First-principles data

formula & space group & method & remark & result \\
\hline
Nb4AlC3 MAX phase & - & r²SCAN+SOC & The undoped crystal's own electrons and holes change the coefficient by 10 μV/K or more up to 10²¹ per cm³ at 300 K, up to 10²¹ at 600 K and up to 10²¹ at 900 K, and the second set's often at heavier doping and lower temperature too. Those values, of which some even have their sign reversed, hang on the overlap, and on giving electrons and holes the same relaxation time. r2SCAN can close a real gap. HSE06 gives these bands no gap & undoped Seebeck coefficient (300 K) -13 μV/K; undoped Seebeck coefficient (600 K) -26 μV/K; undoped Seebeck coefficient (900 K) -37 μV/K \\
In2GeSe4 & No. 12 & r²SCAN+SOC & The undoped crystal's own electrons and holes change the coefficient by 10 μV/K or more up to 10¹⁹ per cm³ at 600 K and up to 10²⁰ at 900 K, and the second set's often at heavier doping and lower temperature too. Those values, of which some even have their sign reversed, hang on the gap, and on giving electrons and holes the same relaxation time. r2SCAN usually makes a gap too narrow. HSE06 gives these bands a gap of 0.56 eV & undoped Seebeck coefficient (best conducting, 300 K) -144 μV/K; undoped Seebeck coefficient (best conducting, 600 K) -43 μV/K; undoped Seebeck coefficient (best conducting, 900 K) -16 μV/K; undoped Seebeck coefficient (second, 300 K) 100 μV/K; undoped Seebeck coefficient (second, 600 K) 43 μV/K; undoped Seebeck coefficient (second, 900 K) 28 μV/K \\
hafnium(IV) sulfide & No. 166 & HSE06+SOC & - & undoped Seebeck coefficient (a, 900 K) -571 μV/K; undoped Seebeck coefficient (c, 900 K) 857 μV/K \\
Ba5P4 & Cmce & r²SCAN+SOC & The undoped crystal's own electrons and holes change the coefficient by 10 μV/K or more up to 10¹⁸ per cm³ at 900 K, and the second set's often at heavier doping and lower temperature too. Those values hang on the gap, and on giving electrons and holes the same relaxation time. r2SCAN usually makes a gap too narrow. HSE06 gives these bands a gap of 1.52 eV & undoped Seebeck coefficient (600 K) 483 μV/K; undoped Seebeck coefficient (900 K) 298 μV/K \\
Bi2GeSe4 & No. 160 & HSE06+SOC & - & undoped Seebeck coefficient (a, 300 K) 35 μV/K; undoped Seebeck coefficient (a, 600 K) 8 μV/K; undoped Seebeck coefficient (a, 900 K) -14 μV/K; undoped Seebeck coefficient (c, 300 K) 153 μV/K; undoped Seebeck coefficient (c, 600 K) 147 μV/K; undoped Seebeck coefficient (c, 900 K) 111 μV/K \\
AgZn2GaSe4 & Pm & r²SCAN+SOC & The undoped crystal's own electrons and holes change the coefficient by 10 μV/K or more up to 10¹⁹ per cm³ at 300 K, up to 10²⁰ at 600 K and up to 10²⁰ at 900 K, and the second set's often at heavier doping and lower temperature too. Those values, of which some even have their sign reversed, hang on the gap, and on giving electrons and holes the same relaxation time. r2SCAN usually makes a gap too narrow. HSE06 gives these bands a gap of 0.53 eV & undoped Seebeck coefficient (best conducting, 300 K) 2 μV/K; undoped Seebeck coefficient (best conducting, 600 K) 1 μV/K; undoped Seebeck coefficient (best conducting, 900 K) -9 μV/K; undoped Seebeck coefficient (second, 300 K) -130 μV/K; undoped Seebeck coefficient (second, 600 K) -122 μV/K; undoped Seebeck coefficient (second, 900 K) -120 μV/K \\
scandium tin telluride (Sc2SnTe4) & No. 12 & r²SCAN+SOC & The undoped crystal's own electrons and holes change the coefficient by 10 μV/K or more up to 10¹⁹ per cm³ at 300 K, up to 10²⁰ at 600 K and up to 10²⁰ at 900 K, and the second set's often at heavier doping and lower temperature too. Those values, of which some even have their sign reversed, hang on the gap, and on giving electrons and holes the same relaxation time. r2SCAN usually makes a gap too narrow. HSE06 gives these bands a gap of 0.27 eV & undoped Seebeck coefficient (300 K) -76 μV/K; undoped Seebeck coefficient (600 K) -62 μV/K; undoped Seebeck coefficient (900 K) -45 μV/K \\
BeZnSi2P4 & No. 82 & r²SCAN+SOC & - & undoped Seebeck coefficient (a, 900 K) -79 μV/K; undoped Seebeck coefficient (c, 900 K) -106 μV/K \\